When the Rb-Ag-Au compound Rb₄AgAu₃ (space group Im3̄m, No. 229) is calculated with HSE06 with spin-orbit coupling, the SOC-induced band gap narrowing (HSE06) is 0.00 eV.
We ran HSE06 with spin-orbit coupling on Sb₂O (space group R3̄m, No. 166) and found that its SOC-induced band gap narrowing (HSE06) is 0.00 eV and its Eg (HSE06, no SOC) is 0.00 eV.
When AgSn₂As₃ (silver tin arsenide) (space group Cc, No. 9) is calculated with HSE06 with spin-orbit coupling, the SOC-induced band gap narrowing (HSE06) is 0.00 eV.
We ran HSE06 with spin-orbit coupling on PbInTe (lead indium telluride) (space group R3̄m, No. 166) and found that its SOC-induced band gap narrowing (HSE06) is 0.00 eV and its Eg (HSE06, no SOC) is 0.00 eV.